At the HSE06 hybrid DFT level, a thin film exposing the (11-20) face of ScPdSi (about 11 Å thick, orientation given in the ordered crystal's axes, with silver in place of the outermost palladium) shows an average DOS within approximately ±0.2 eV of the Fermi level of 0.362 states/eV per atom.

At the DFT (PBEsol) level, the HfPd4In3(100) surface in I4/mmm, No. 139 (11.6-Å-thick slab) shows an average DOS within approximately ±0.2 eV of the Fermi level of 0.423 states/eV per atom.

At the DFT-LDA level, ScCoFeGe2 in I-4m2, No. 119 shows an average DOS within approximately ±0.2 eV of the Fermi level of 0.617 states/eV per atom.

At the r2SCAN+D3(BJ)-ATM level, the Ca2AlF8(100) surface in C2/m, No. 12 (8.8-Å-thick slab) shows an average DOS within approximately ±0.2 eV of the Fermi level of 0.925 states/eV per atom.

At the r2SCAN+rVV10 level, V4MoMn5 in P4/mmm, No. 123 shows an average DOS within approximately ±0.2 eV of the Fermi level of 0.438 states/eV per atom.

According to HSE06 hybrid DFT, the (10-10) surface of Li2NbF6 in P-31m (8.6 Å film) has an average DOS within approximately ±0.2 eV of the Fermi level of 0.544 states/eV per atom.

According to r2SCAN meta-GGA, the Ca2Zn3In(010) surface in Cm, No. 8 (4.5-Å-thick slab) has an average DOS within approximately ±0.2 eV of the Fermi level of 0.652 states/eV per atom.

At the DFT (PBEsol) level, Nb3Au in P4/mmm, No. 123 shows an average DOS within approximately ±0.2 eV of the Fermi level of 0.952 states/eV per atom and an average Fermi velocity of 3.630 10⁵ m/s.

At the DFT (PBEsol) level, the Fe2Pt3(010) surface in Fdd2, No. 43 (9.7-Å-thick slab) (remark: doubtful: the cells may differ in a second way, such as a distortion that only some of them made, so their differences needn't come from the stated change) shows an average DOS within approximately ±0.2 eV of the Fermi level of 0.957 states/eV per atom, a spin polarization around the Fermi energy of -43.92 % and a largest atomic spin magnetic moment of 3.183 μ_B.

At the HSE06 hybrid DFT level, W8Mo in I4/mmm, No. 139 shows an average DOS within approximately ±0.2 eV of the Fermi level of 0.319 states/eV per atom.

According to HSE06 hybrid DFT, ScAgZn2 in F-43m, No. 216 has an average DOS within approximately ±0.2 eV of the Fermi level of 0.321 states/eV per atom and an average Fermi velocity of 7.213 10⁵ m/s.

According to DFT (PBEsol), the CaPd4Bi2(100) surface in P42/mnm, No. 136 (4.0-Å-thick slab) has an average DOS within approximately ±0.2 eV of the Fermi level of 0.866 states/eV per atom.